At the DFT-LDA level, HfZr in No. 164 (remark: doubtful: it includes the strain energy of another functional's geometry) shows a mixing energy relative to Zr and Hf in the P6/mmm structure of -1.295 meV per atom.